Calculated properties

HSE06 gives the Re_{Mg} defect in MgO (space group Fm-3m) (q = +2, S = 3/2, near-Oh symmetry) a net spin on all the Mg atoms of 0.03 electrons, a net spin on all the O atoms of 0.72 electrons and a net spin on all the Re atoms of 2.25 electrons.
DD-PBE0 on HSE06 geometries gives a nearest-neighbor S_{O}–Mg_{Si} pair in alpha-quartz SiO2 (charge state +1, total spin 1/2, approximate point group C1) (remark: this charge is never the stable one) a net spin on all the Mg atoms of 0.00 electrons, a net spin on all the O atoms of 0.28 electrons, a net spin on all the S atoms of 0.71 electrons and a net spin on all the Si atoms of 0.01 electrons.